{"compound": "Ni4Co3", "space_group": "I4/mmm", "system": "+2.4% uniaxial strain parallel to [001]", "method": "DFT (r2SCAN)", "magnetic moment [μB/atom]": 1.17}
{"compound": "TiMoZrHfO8", "space_group": "P222", "system": "+0.8% uniaxial strain parallel to [010]", "method": "mTASK", "magnetic moment [μB/atom]": 0.17}
{"compound": "Al4Ni2PtCo", "space_group": "P4mm", "method": "hybrid DFT (HSE06)", "magnetic moment [μB/atom]": 0.18}
{"compound": "MoV2Se6", "space_group": "P-6m2", "system": "+1% uniaxial strain parallel to [11-20]", "method": "r²SCAN+rVV10", "magnetic moment [μB/atom]": 0.22}
{"compound": "Pb5GaMn6Zr", "space_group": "P-6m2", "method": "DFT-LDA", "remark": "not the ground state", "magnetic moment [μB/atom]": 1.04}
{"compound": "FeLiNa2H6", "space_group": "Fm-3m", "method": "DFT (PBEsol)", "magnetic moment [μB/atom]": 0.10}
{"compound": "chromium(II) selenide", "space_group": "Cmcm", "method": "DFT (PBEsol)", "magnetic moment [μB/atom]": 1.70}
{"compound": "FePt2Ni", "space_group": "P4/mmm", "method": "WC", "magnetic moment [μB/atom]": 1.20}
{"compound": "Sn2Co4Fe3", "space_group": "P-3m1", "method": "optB86b-vdW", "magnetic moment [μB/atom]": 1.45}
{"compound": "ScFeLa2Se6", "space_group": "Fm-3m", "system": "under an applied pressure of 2 GPa", "method": "DFT (PBEsol)", "magnetic moment [μB/atom]": 0.09}
{"compound": "NiCoCl6", "space_group": "R-3m", "method": "r²SCAN+rVV10", "magnetic moment [μB/atom]": 0.12}
{"compound": "FeO", "space_group": "P63/mmc", "method": "r²SCAN+SOC", "magnetic moment [μB/atom]": 2.01}
{"compound": "Fe2PdCo5", "space_group": "R3m", "method": "DFT (r2SCAN)", "magnetic moment [μB/atom]": 1.92}
{"compound": "CeSF", "space_group": "P4/nmm", "system": "-0.75% biaxial strain in the (001) plane", "method": "DFT (PBEsol)", "magnetic moment [μB/atom]": 0.30}
{"compound": "AgPd2Cr", "space_group": "P4/mmm", "method": "PBEsol+SOC", "magnetic moment [μB/atom]": 0.85}
{"compound": "Cr3Ge", "space_group": "Fm-3m", "method": "LDA (VWN)", "magnetic moment [μB/atom]": 0.00}
{"compound": "Ni8IrCoNb2", "space_group": "P-4m2", "method": "OFR2", "magnetic moment [μB/atom]": 0.29}
{"compound": "MnH2", "space_group": "I4/mmm", "system": "at 10 GPa", "method": "MS-B86bl", "remark": "not the ground state", "magnetic moment [μB/atom]": 0.00}
{"compound": "VSe", "space_group": "Cmcm", "system": "+3% uniaxial strain along [010]", "method": "DFT-LDA", "magnetic moment [μB/atom]": 0.00}
{"compound": "MnFe4Pd2Ni", "space_group": "P4/mmm", "system": "+2.4% uniaxial strain along [100]", "method": "MGGAC", "magnetic moment [μB/atom]": 2.17}
{"compound": "Al2CoRh", "space_group": "Pm-3m", "method": "DFT (r2SCAN)", "magnetic moment [μB/atom]": 0.08}
{"compound": "VFe3", "space_group": "Pm-3m", "method": "rSCAN", "remark": "doubtful", "magnetic moment [μB/atom]": 1.20}
{"compound": "MoFeIrPb", "space_group": "R3m", "method": "r²SCAN-L", "magnetic moment [μB/atom]": 0.00}
{"compound": "Fe5Ga7", "space_group": "I4mm", "system": "on the lattice of Fe5Sn7", "method": "DFT (PBEsol)", "magnetic moment [μB/atom]": 0.90}